Calculated properties

Q: What does DFT-r2SCAN give for Bi2Zr2O7 [P21]?
A: The formation enthalpy is -2.6 eV/atom.

Task: estimate the DFT-r2SCAN result for FeB-type YPt.
Answer: average linear thermal expansion coefficient at 100 K 7.9 ppm/°C, average linear thermal expansion coefficient at 200 K 9.6 ppm/°C, average linear thermal expansion coefficient at 300 K 10.0 ppm/°C, average linear thermal expansion coefficient at 400 K 10.1 ppm/°C, average linear thermal expansion coefficient at 500 K 10.2 ppm/°C and average linear thermal expansion coefficient at 700 K 10.4 ppm/°C

Q: What does DFT-r2SCAN give for 4H-SiC?
A: The elastic constant C11 is 527 GPa, the elastic constant C12 is 110 GPa, the elastic constant C13 is 51.3 GPa, the elastic constant C33 is 576 GPa and the elastic constant C44 is 172 GPa.
In experiments on it, the C11 is 502 GPa (hexagonal (4H, 6H), single crystal, one value given for both 4H and 6H), the C12 is 95 GPa (hexagonal (4H, 6H), single crystal, one value given for both 4H and 6H), the C13 is 52 GPa (4H, 300 K), the C33 is 553 GPa (4H, 300 K) and the C44 is 169 GPa (hexagonal (4H, 6H), single crystal, one value given for both 4H and 6H).

Task: estimate the DFT-r2SCAN result for monoclinic Li4(OH)3Br [P2_1/m, #11].
Answer: average linear thermal expansion coefficient at 200 K 24.0 ppm/°C, average linear thermal expansion coefficient at 300 K 28.0 ppm/°C, average linear thermal expansion coefficient at 400 K 30.0 ppm/°C and average linear thermal expansion coefficient at 500 K 31.0 ppm/°C

Task: estimate the r²SCAN+rVV10 result for BaCaAg2As2 [P-3m1] (at 300 K).
Answer: upper cut-off frequency enclosing 50% of the integrated spectral thermal conductivity κ(ω) for 100 nm grains 57 1/cm and upper cut-off frequency enclosing 90% of the integrated spectral thermal conductivity κ(ω) for 100 nm grains 99 1/cm

Task: estimate the DFT-r2SCAN result for rhombohedral lanthanum molybdenum nitride (LaMoN3) [R3c, #161].
Answer: total (electronic + ionic) dielectric constant 67

Q: What does r²SCAN+U give for AgMgNiF6 [C2/c] (at 300 K)?
A: The lattice thermal conductivity κL in the a direction is 5.2 W/(m·K), the lattice contribution to the b-axis thermal conductivity is 4.1 W/(m·K) and the c-axis phonon thermal conductivity kph is 3.1 W/(m·K).

Task: estimate the HSE06+SOC result for monoclinic Ag2In2Te3S [C2, #5].
Answer: Seebeck coefficient at zero doping and 600 K with 1/τ(E) ∝ DOS(E) -789 μV K⁻¹ and Seebeck coefficient at zero doping and 900 K with 1/τ(E) ∝ DOS(E) -526 μV K⁻¹

Q: What does DFT-r2SCAN give for orthorhombic cesium lithium vanadium oxide (Cs2LiVO4) [Cmc2_1, #36] (300 K)?
A: The single-grain lattice thermal conductivity κl (a axis, 100 nm grain) is 1.3 W/(m·K), the lattice contribution to the thermal conductivity along b within one grain of size 100 nm is 0.58 W/(m·K) and the κL along c in a single 100 nm grain is 0.87 W/(m·K).

Task: estimate the HSE06+SOC result for electrons in cubic intermetallic TiRuIrIn [F-43m, #216].
Answer: thermoelectric power (TEP) at 900 K with doping of 1e+18 per cubic centimetre 60 μV K⁻¹, thermoelectric power (TEP) at 900 K with doping of 1e+19 per cubic centimetre 38 μV K⁻¹, thermoelectric power (TEP) at 900 K with doping of 1e+20 per cubic centimetre -167 μV K⁻¹ and thermoelectric power (TEP) at 900 K with doping of 1e+21 per cubic centimetre -182 μV K⁻¹

Task: estimate the r²SCAN+rVV10 result for tetragonal Ba2Ca2BiSbO [I4mm, #107] (300 K).
Answer: median phonon group velocity (heat-carrying modes, minimum-κ direction) 1.5 km/s and median phonon lifetime (heat-carrying modes, minimum-κ direction) 28 ps

Task: estimate the DFT-PBEsol result for orthorhombic yttrium ruthenium silicide (Y3Ru4Si12) [Cmce, #64].
Answer: ΔSC 0.23 meV, relative spread of the superconducting gap 39 %, London penetration depth λL 120 nm, coherence length 190 nm, electronic specific heat coefficient γ including electron-phonon enhancement 16 mJ/(K² mol of formula units) and N_↑(EF) + N_↓(EF) 0.23 per eV per atom